Calculated properties

Within LDA, Fe6CSi2 in P-62m is found to have a N(E) within ~0.4 eV of EF of 0.738 states/eV per atom, a spin polarization ratio near the Fermi energy of -63.54 % and a maximum local spin moment of 2.243 μ_B.
Within HSEsol, a (101)-oriented Ca5Ag4Zn surface in P4/mmm (t_film = 3.6 Å) is found to have an electron work function of 3.1 eV.
Within r²SCAN+rVV10, Li incorporated on the Ag sublattice (5-fold site) in Ag2HPO4 in P3112 (1-in-6 replacement) is found to have a substitutional energy of -3.4 eV.
Within SevenNet-0 (machine-learned potential), Y8O3N in C222 is found to have a polycrystalline transverse sound velocity of 2.549 km/s and a ΘD (elastic) of 312.8 K.
Within PET-OMAD-S (machine-learned potential), Mo3Al2C in P4132 is found to have a heat of formation of -0.2 eV/atom.
Within r²SCAN, Mo substituting for Nb (site 3 of 7) in TiNb7Al4C4 in P3m1 (14.3% Mo) is found to have a lattice parameter a of 3.088 Å, a length of lattice vector c of 27.69 Å, an avg. dopant–NN distance (3 neighbors) of 2.116 Å and a per-atom volume change ΔV/V0 of -1.203 %.
Within EV93, the (010) surface of BaAg2VS4 in I222 (3.5 Å film) is found to have an ionization potential (IP) of 4.1 eV.
Neutral vanadium on the Mo site (next to 8 Mo) in VMo8 in I4/mmm (supercell of 27 atoms) was studied in r²SCAN, where its N(E) within ~0.4 eV of EF equals 0.568 states/eV per atom.
MgScZrIr in F-43m was studied in PBEsol, where its bulk modulus equals 126 GPa.
Within PBEsol, Zr3PtN in Cmcm is found to have a ΘD (elastic) of 387.5 K.
Within r²SCANh+SOC, Ge2HfTiO6 in R3m is found to have a computed widest DOS gap near the Fermi level EF of 3.267 eV and a computed occupied-unoccupied gap of 3.267 eV.
Experimentally, undoped ZnSnO3 (R3c) has a band gap of 3.4 eV. Pd incorporated on the Sn sublattice in LiNbO3-type ZnSnO3 (1-in-8 replacement) was studied in DD-RSH-CAM, where its computed widest DOS gap near the Fermi level EF equals 4.850 eV and its computed occupied-unoccupied gap equals 4.850 eV.
Within PBEsol, La2Pt2Au in P4/mbm is found to have a N(E) within ~0.4 eV of EF of 0.544 states/eV per atom.
Within r²SCAN, Ge incorporated on the Al sublattice in Y6Al2O in Fm-3m (25% Ge doping) is found to have a N(E) within ~0.4 eV of EF of 0.910 states/eV per atom.
Within PBEsol, a (100)-oriented Ga2AlNP2 surface in I-4m2 (t_film = 5.5 Å) is found to have an ionization potential (IP) of 5.1 eV.
a (100)-oriented Hf2Si surface in I4/mcm (t_film = 6.5 Å) was studied in HSE06, where its electron work function equals 2.8 eV.
The (110) surface of Mg4ZrAg5 in P4/mmm (6.8 Å film) was studied in r²SCAN+SOC (remark: doubtful), where its N(E) within ~0.2 eV of EF equals 0.480 states/eV per atom.
A neutral Br vacancy in Cs2PoBr6 in Fm-3m (supercell of 36 atoms) was studied in HSE06 (remark: doubtful), where its computed widest DOS gap near the Fermi level EF equals 1.418 eV.
Within HSE06, a (010)-oriented Ba2In2Bi2P surface in C2/m (t_film = 4.3 Å) is found to have a computed band-gap energy of 0.0 eV.
Sr incorporated on the Ti sublattice in rutile (TiO2) (1-in-16 replacement) was studied in EV93 (remark: doubtful), where its M_tot per cell equals 0.002 μ_B.
ZrVS2Se2 in P2/m was studied in r²SCAN+D3(BJ)+SOC, where its net magnetization equals 0.2 μ_B/atom.
Hf incorporated on the Ca sublattice (site 2 of 2) in CaPd3Si2 in Imm2 (1-in-6 replacement) was studied in PBEsol, where its lattice parameter a equals 7.167 Å, its lattice parameter b equals 9.694 Å, its length of lattice vector c equals 5.603 Å, its avg. dopant–NN distance (20 neighbors) equals 3.298 Å and its per-atom volume change ΔV/V0 equals -1.407 %.
Within HSEsol, a (001)-oriented Hf2CrN3 surface in I4/mmm (t_film = 19.7 Å) is found to have a net magnetization of 0.5 μ_B/atom.
Within LDA, neutral vanadium on the Hf site in HfVS4 in P-3m1 (relative to the pure elements, supercell of 36 atoms) (remark: doubtful: it includes the strain energy of another functional's geometry) is found to have a formation energy E_f of 2.7 eV.